In4Ga2AlP7 (Cm), neutral Al_P defect (site 3 of 7), 42 atoms per supercell by DD-r²SCANH (remark: doubtful) => net spin moment of the cell 2 μB
BaPbCl4 (P4/mmm), neutral v_Cl defect, 24 atoms per supercell by PBEsol (remark: doubtful: the cell isn't fully relaxed) => net spin moment of the cell 0.481 μB, largest spin moment on one atom 0.051 μB
chalcopyrite AgAlS2 (I-42d), Re_Ag defect, 1/8 substitution by optB86b-vdW => net spin moment of the cell 1.999 μB, largest spin moment on one atom 1.265 μB
Hf2PtS4Se2 (P3m1), As substituting for Se (next to 3 Hf), 12.5% As by HSE06+D3(BJ) (remark: doubtful) => net spin moment of the cell 0.000 μB, largest spin moment on one atom 0.000 μB
ordered GaP0.6As0.4 (Imm2), neutral v_Ga defect (next to 3 As and 1 P), 50 atoms per supercell by AK13 (remark: doubtful: the moment doesn't fit the electron count, so bands are partly filled on this k-mesh) => net spin moment of the cell 1.499 μB, largest spin moment on one atom 0.313 μB
LiLa2FeO6 (R-3), In substituting for Li, 1 in 4 by r²SCAN+rVV10 (remark: not the ground state) => net spin moment of the cell 12 μB, largest spin moment on one atom 2.758 μB
Sc2In3AlN6 (Cm), neutral N_i defect, 24 atoms per supercell by r2SCAN => net spin moment of the cell 1 μB, largest spin moment on one atom 0.263 μB
LiSc2NbO6 (R3), Ti_Nb defect, 1/4 substitution by BEEF-vdW => net spin moment of the cell 0.998 μB
CrRh8 (I4/mmm), neutral Cr_Rh defect (next to 2 Cr and 10 Rh), 27 atoms per supercell by MVS => net spin moment of the cell 1.11 μB, largest spin moment on one atom 2.867 μB
infinite-layer SrCuO2 (P4/mmm), Cr_Cu defect, 1/8 substitution by HSEsol => net spin moment of the cell 5 μB, largest spin moment on one atom 3.054 μB
K2TiO3 (Cmcm), V substituting for Ti, 1 in 6 by r²SCAN+D3(BJ)-ATM => net spin moment of the cell 1 μB, largest spin moment on one atom 0.754 μB
Ti2IrO5 (C2/m), neutral v_Ti defect (site 2 of 2), 48 atoms per supercell by HSEsol => net spin moment of the cell 2 μB, largest spin moment on one atom 0.640 μB